Relaxed structures from a DFT study of Cr on Al's site in In3AlAs4 (P-43m)

They can include metastable forms and reference structures, such as a clean host or a free molecule. Learned potentials proposed many of the starting structures, and made any amorphous part.

A periodic cell (Al5As24CrIn18, charge +3), relaxed in HSE06 with forces of up to 0.11 eV/Å left:
48
Lattice="-5.9727 -5.9727 5.9727 -5.9727 5.9727 5.9727 -5.9727 0 -11.9455" pbc="T T T"
Cr -5.981 0.002 -11.935
As -7.364 -1.396 -10.531
In -8.965 0.012 -8.947
As -10.511 -1.423 -7.404
As -7.398 1.439 -7.395
In -8.946 -2.987 -5.987
Al -5.976 0.001 -5.953
In -8.949 2.983 -5.946
As -10.542 -4.558 -4.563
As -10.518 1.42 -4.558
As -7.402 -1.433 -4.537
As -4.544 1.432 -4.537
In -11.96 -2.985 -2.989
In -8.962 0.003 -2.988
In -2.996 0.002 -2.977
In -11.903 2.964 -2.977
In -5.982 2.978 -2.988
As -10.506 -1.437 -1.444
As -4.553 -1.403 -1.411
As -13.373 1.422 -1.43
As -7.403 1.43 -1.429
As -10.519 4.57 -1.426
In -8.961 -3.008 -0.007
Al -11.917 -0.008 -0.008
Al -6.003 -0.001 0.017
In -8.961 2.978 -0.006
As -13.359 -1.412 1.422
As -7.416 -1.44 1.44
As -10.512 1.434 1.426
As -4.555 1.439 1.441
As -7.398 4.579 1.417
In -5.952 -2.977 2.98
In -14.929 -0.006 2.974
In -8.962 0.004 2.981
In -11.934 2.981 2.984
In -6.009 2.991 2.978
As -10.519 -1.424 4.537
As -13.381 1.439 4.52
As -7.397 1.429 4.545
As -7.362 -4.546 4.57
Al -11.95 0.016 5.941
In -8.971 2.97 5.943
In -8.991 -2.991 5.98
Al -5.968 0.004 5.96
As -7.4 -1.414 7.397
As -10.526 1.435 7.397
In -8.965 0.007 8.94
As -10.561 -1.383 10.553

A periodic cell (Al5As24CrIn18, charge +3), relaxed in DD-RSH-CAM:
48
Lattice="-5.9727 -5.9727 5.9727 -5.9727 5.9727 5.9727 -5.9727 0 -11.9455" pbc="T T T"
Cr -5.989 0.025 -11.894
As -7.395 1.427 -7.418
In -8.931 -2.958 -6.008
Al -5.966 -0.001 -5.994
In -8.943 2.975 -5.977
As -10.513 1.412 -4.572
As -4.549 1.426 -4.569
As -10.483 -4.496 -4.53
As -7.378 -1.409 -4.547
As -13.385 4.516 -4.516
In -11.963 -2.97 -2.979
In -5.966 -2.978 -2.988
In -8.97 -0.001 -2.992
In -2.999 -0.008 -2.994
In -11.898 2.94 -2.976
In -5.97 2.967 -2.99
As -16.516 -1.39 -1.39
As -10.521 -1.422 -1.422
As -4.562 -1.401 -1.404
As -13.364 1.413 -1.412
As -7.401 1.428 -1.433
As -10.51 4.557 -1.443
In -8.941 -2.999 -0.01
Al -11.919 0.003 0.031
Al -6 0.014 0.02
In -8.977 2.975 -0.003
As -13.359 -1.434 1.418
As -7.422 -1.422 1.425
As -10.507 1.438 1.445
As -4.56 1.436 1.443
As -7.389 4.565 1.412
In -5.956 -2.967 2.959
In -14.91 -0.014 2.976
In -8.959 0.008 3.001
In -3.009 -0.002 2.992
In -5.988 2.998 2.993
As -7.396 -4.523 4.54
As -10.521 -1.424 4.541
As -4.561 -1.423 4.547
As -13.374 1.438 4.525
As -7.395 1.437 4.541
Al -11.956 0.008 5.94
In -8.985 2.952 5.947
In -9.005 -2.99 5.987
Al -5.981 0.011 5.957
As -7.399 -1.415 7.385
As -10.538 1.415 7.405
In -8.959 -0.011 8.951
